Calculated properties

A Ga atom (neighbours O at 1.88, 1.93, 1.93 and 1.94 Å; H at 1.68 Å; nearest metal Ga at 3.05 Å; 1.68 Å from the defect) at an O vacancy holding one H (charge -1; as H on metal; the missing O was bonded to 1 In, 2 Ga and 1 Zn; nearest metals Zn at 1.9 Å, Ga at 1.9 Å, In at 2.5 Å, Ga at 2.9 Å and Ga at 3.1 Å) in amorphous InGaZnO$_{4}$ was studied in r2SCAN (remark: such values missed their lab check; a learned potential made the glass; it may ionize in a larger cell; metals trap two of the electrons, and in HSE06 such forms are almost never as stable as charge +1; includes a lasting rearrangement of the glass), where its C_Q (e²qQ/h) of ⁷¹Ga equals 16.3 MHz and its EFG asymmetry parameter η equals 0.02. Within optB88-vdW//rev-vdW-DF2, the reaction SiH2I2* → SiH2I* + I* on Si-terminated NbSi2(10-12) precovered with 7.8 CH3O per nm² (1.53 nm² cell) (remark: the same calculation in rev-vdW-DF2 missed its lab check on clean surfaces' barriers; the surface itself rearranges; the layer rearranges into a higher form than its reference, and a lower one may exist; an adsorbed state may be short-lived; the saddle has no imaginary mode on a rigid slab) is found to have an activation barrier for the back reaction starting from separately adsorbed products of 1.91 eV. Within r²SCAN+rVV10 on rescaled r²SCAN geometries, interstitial F in Ti2AlN (P63/mmc) (under 1 bar each of HF and H2, if no compound forms) (remark: not checked against measurements) is found to have a log₁₀ solubility of F (F/host atomic ratio) at 100 °C of -4.8, a log₁₀ solubility of F (F/host atomic ratio) at 400 °C of -4.9 and a log₁₀ solubility of F (F/host atomic ratio) at 800 °C of -4.8. The band of the O-H stretch of OH bonded to Hf (one mode per cell) at the reacting site after the step (O)2HfCl2* + H2O → (O)2HfCl(OH)* + HCl (earlier: HfCl4 binds at O-H and loses Cl as HCl, then the grafted group loses Cl as HCl to another O-H) on a-SiO$_{2}$ with 4.1 surface OH sites per nm² (1.5 nm² per periodic cell) was studied in r²SCAN+rVV10 (remark: one small patch, and a learned potential made the glass; the product may have lower forms), where its bond length averaged over the stretching bonds equals 0.957 Å and its longitudinal interatomic force constant (Cartesian IFC) of the bond equals 51.9 eV/Å². Within ωB97M-V//ωB97X-D3(BJ), the gas-phase dissociative electron attachment e⁻ + Zr(NMe2)3(O2CH) → Zr(NMe2)2(O2CH)⁻ + NMe2 (remark: not checked against measurements) is found to have a reaction threshold energy from thermochemistry at 0 K of 3.54 eV. Within r2SCAN, one additional Ni atom in an amorphous borosilicate network with four B atoms per 15 Si atoms (q = 0, average of the lowest-energy sites of the cells) (remark: the glass is a bond-switching model) is found to have a Bader effective charge of Ni, positive for electron loss of 0.27 e and a total magnetization of 0.0 Bohr magnetons. the gas-to-solid reaction forming one Ni(s) from NiCl$_{2}$(g) and 2/3 NH$_{3}$(g), with 1/3 N$_{2}$(g) and 2 HCl(g) as by-products was studied in CCSD(T) with measured sublimation enthalpies, where its reaction enthalpy at 298 K equals -0.86 eV. an isolated Ti atom adsorbed on diamond(111) capped by a full monolayer of H, one per top C atom was studied in r²SCAN+rVV10, where its closest H separation at the energetically most favourable adsorption site equals 2.41 Å, its height above the topmost atom of the clean surface at the most stable adsorption site equals 2.24 Å, its Bader charge at the preferred adsorption site equals 0.10 e and its size of the adatom's Hirshfeld spin moment at its lowest-energy binding site equals 3.69 Bohr magnetons. Within RPBE on r²SCAN geometries, calcium diffusion by exchange with a vacancy in AlMo$_{3}$ (No. 223) (substitutional on the Mo site, paired with V_Mo) (remark: the same calculation in r2SCAN missed its lab check; an upper bound) is found to have a Q at fixed vacancy concentration of 2.49 eV. An N atom (in a molecule with no bond to the surface; bonded to C and Mo; one of 2 alike) of intact adsorbed Mo(NtBu)2(NMe2)2 on hydroxyl-terminated α-Al$_{2}$O$_{3}$(0001) at a bridging OH coverage of 15.3 nm⁻² (coverage 0.73 × 10¹⁴ cm⁻²) was studied in r²SCAN ΔSCF on r²SCAN+rVV10 geometries (remark: its lab check passed, but had no case like this), where its N 1s core ionization energy (relative to the vacuum level of the surface with no adsorbate, calibrated using one experimental peak) equals 401.46 eV. the reaction SiH3N(CH3)2* → SiH2N(CH3)2* + H* on Si-terminated tetragonal MoSi2(112) precovered with 16.9 Si per nm² (1.24 nm² cell) was studied in rev-vdW-DF2 (remark: this method missed its lab check on clean surfaces' barriers; the layer has a lower arrangement that the search missed; the surface itself rearranges; the layer rearranges into a lower form than its reference; it binds differently on the clean surface), where its ΔE$_{TS}$ relative to the clean surface (gas-phase reference for both) equals 0.68 eV. Au on Si's site next to interstitial Fe in diamond cubic Si (Fd-3m) (charge -1, spin 2, about Cs symmetry, nucleus: Au with 4 Si at 2.32 to 2.44 Å and 1 Fe at 2.53 Å, part of the defect, 2.53 Å from the atom with the most spin) was studied in r²SCAN on HSE06 geometries (remark: transition-metal guests' couplings missed their lab check; the ground state is unsure), where its isotropic hyperfine parameter a for ¹⁹⁷Au equals 1.36 MHz and its ¹⁹⁷Au hyperfine anisotropy parameter (A$_{∥}$ − a$_{iso}$)/2 equals 2.03 MHz. An In atom (neighbours O at 2.10, 2.13, 2.16, 2.16, 2.22 and 2.54 Å; nearest metal In at 3.13 Å; 2.95 Å from the defect) at interstitial H (charge +1; as a hydroxyl; nearest metals In at 2.6 Å, Zn at 2.6 Å, In at 2.7 Å, In at 2.7 Å and In at 3.0 Å) in non-crystalline In-Zn oxide of metal composition In:Zn = 2:1 was studied in LAK on r²SCAN geometries (remark: such values missed their lab check, which had only other elements; a learned potential made the glass; includes a lasting rearrangement of the glass), where its ¹¹⁵In quadrupole coupling C_Q (eQV_zz/h) equals 251 MHz and its EFG asymmetry parameter η equals 0.08. Scandium at the tin position (ScSn) in rutile stannic oxide (No. 136) (total magnetic moment 2 μB for q = +1 and 1 μB for q = 0) was studied in r2SCAN (remark: a lower electronic state was found; one charge would lose its carrier to a band; depends on the cell's size; such barriers missed their lab check, and real ones can be far lower), where its classical activation energy for hole capture at charge 0, from the CC diagram equals 0.33 eV and its E$_{b}$ (Marcus), hole capture, q = 0 equals 0.33 eV. The etch step (*Ge)SiH(OH)2 + HCl(g) → *GeH + SiHCl(OH)2(g) (HCl breaking the last Si-Ge back bond) on Ge(111) surface with each topmost Ge atom bonded to one H atom (A$_{cell}$ = 1.25 nm²) was studied in transition-state theory on HSE06-D3(BJ)//r²SCAN+rVV10 with a CCSD(T) cluster correction (remark: r2SCAN+rVV10 missed its lab check on barriers), where its log10 of the elementary-step rate per free surface site in s⁻¹ from the gas at p = 1 Torr and T = 25 °C equals -17.9, its log10 of the elementary-step rate per free surface site in s⁻¹ from the gas at p = 1 Torr and T = 250 °C equals -9.4, its log10 of the elementary-step rate per free surface site in s⁻¹ from the gas at p = 1 Torr and T = 600 °C equals -4.7, its base-10 logarithm of the first-order rate constant in s⁻¹ for reaction of the adsorbed reactant at 25 °C equals -12.2, its base-10 logarithm of the first-order rate constant in s⁻¹ for reaction of the adsorbed reactant at 250 °C equals -1.9 and its base-10 logarithm of the first-order rate constant in s⁻¹ for reaction of the adsorbed reactant at 600 °C equals 3.6. the gas-phase dissociative electron attachment e⁻ + GaCl2(OiPr) → GaCl2⁻ + OiPr was studied in CCSD(T)//ωB97X-D3(BJ) (remark: not checked against measurements), where its reaction threshold energy from thermochemistry at 0 K equals 0.84 eV. Within r²SCAN + transition-state theory with a kT/h prefactor, an unsaturated bond on a Ga atom bonded to three As atoms, close to the interface of Al$_{2}$O$_{3}$ on In$_{0.5}$Ga$_{0.5}$As(110) (1.2 Å into the In0.5Ga0.5As from interface 1, the upper (110) face of In0.5Ga0.5As against Al2O3, total charge 0, reaction: Ga-H + H′2 → Ga-H′ + HH′) (remark: one path at one site in one model; not checked against measurements) is found to have a log10 of the ZPE-corrected forward rate constant in s⁻¹ at 125 °C of 3.7, a log10 of the ZPE-corrected forward rate constant in s⁻¹ at 400 °C of 7.7, a log10 of the backward rate constant in s⁻¹, including ZPE correction, at 125 °C of -2.7 and a log10 of the backward rate constant in s⁻¹, including ZPE correction, at 400 °C of 3.9. Within r²SCAN+rVV10, octafluorocyclobutane adsorbed on aminated monoclinic HfO2(001), with 3.8 bridging NH2 and 3.8 bridging OH per nm² (0.95 intact molecules per nm²) (remark: the surface is metastable, as it has a lower form) is found to have a surface deformation energy of 0.01 eV, an adsorbate contribution to the deformation energy of 0.01 eV, an adsorbate-surface interaction energy relative to the deformed fragments of -0.52 eV and a nonlocal correlation contribution to the adsorption energy (dispersion) of -0.35 eV. A hydrogen–aluminum defect pair (H$_{\mathrm{i}}$–Al$_{\mathrm{Zr}}$) in HZO (HfZrO$_{4}$) (No. 7) (polar orthorhombic phase, Hf and Zr in alternate (001) planes, charge -1, spin 1/2, about C1 symmetry, nucleus: O with 1 H at 0.98 Å, 1 Al at 1.94 Å, 1 Zr at 2.39 Å and 1 Hf at 2.40 Å, 2.39 Å from the atom with the most spin) was studied in r²SCAN on HSE06 geometries (remark: this charge is never the stable one; in a test radical the isotropic part was over 25% off the all-electron value), where its ¹⁷O A$_{iso}$ equals -28.0 MHz and its anisotropic ¹⁷O hyperfine coupling constant b (A∥ = a + 2b) equals -0.85 MHz. the transfer of the cyclopentadienyl ring from adsorbed CpAl(CH$_3$CH(CH$_2$)CH$_3$)2 to the Al/Ru-terminated RuAl(110) surface to leave adsorbed Al(CH$_3$CH(CH$_2$)CH$_3$)2 was studied in optB88-vdW//rev-vdW-DF2 (remark: the same calculation in rev-vdW-DF2 missed its lab check; an adsorbate's ring lies on the surface, and has nearly left its metal), where its activation energy from the adsorbed reactant equals 0.31 eV. the gas-phase dissociation RhCp(vtms)(CO) → Rh(vtms)(CO) + Cp (vtms: vinyltrimethylsilane) was studied in r²SCAN-D4//ωB97X-D3(BJ) (remark: not checked against measurements), where its D_0 equals 3.47 eV. A Si atom (in C8H20N2Si; bonded to 2 N, and to O and 2 Ru of the surface) of reacted SiH2(NEt2)2 (split into C8H20N2Si (on O and Ru) and 2 × H (on Ru)) on 0.25 ML O(hcp)/Ru(0001)-(2×2) (coverage 0.57 × 10¹⁴ cm⁻²) was studied in PBEsol ΔSCF on r²SCAN+rVV10 geometries (remark: its lab check passed, but had no case like this; other products may be lower), where its Si 2p3/2 core-level binding energy (CLBE, Fermi-level reference, aligned to one measured peak) equals 100.73 eV. Within HSE06 on r²SCAN geometries, an O atom (bonded to 1 In and 3 Ga; 3.97 Å from the defect) at interstitial H (charge -1; as a hydroxyl; nearest metals Ga at 2.5 Å, Ga at 2.5 Å, Ga at 2.5 Å, Ga at 2.6 Å and In at 2.8 Å) in non-crystalline In-Ga oxide of metal composition In:Ga = 1:2 (remark: such values missed their lab check; a learned potential made the glass; metals trap two of the electrons, and in HSE06 such forms are almost never as stable as charge +1; includes a lasting rearrangement of the glass; the sign means little, as η is near 1) is found to have a nuclear quadrupole coupling constant C_Q of ¹⁷O of 2.27 MHz. Within rev-vdW-DF2, an ordered monolayer of the thiol C8H18S (R-SH → RS* + H*, R = octyl, H* on a surface anion) on unmodified ZrO$_{2}$(001) in the monoclinic phase (remark: this kind of calculation missed its lab check; at one density or more, includes a rearrangement of the surface) is found to have a packing density with the lower energy per molecule (2.48 vs. 3.73) of 3.73 molecules/nm².